DFT results

Formula & Space group & Case & Method & Result \\
\hline
Al2V2O7 & C2/c & at 600 K & r2SCAN+U & lattice thermal conductivity along the a axis 3.2 W/m-K; lattice thermal conductivity along the b axis 3.0 W/m-K; c-axis lattice thermal conductivity 2.9 W/m-K \\
BaHfOS2 & P4/mmm & holes & r2SCAN + SOC & maximum PF/τ at 300 K 24 ×10¹⁰ W/(m K² s); maximum PF/τ at 600 K 68 ×10¹⁰ W/(m K² s); maximum PF/τ at 900 K 110 ×10¹⁰ W/(m K² s) \\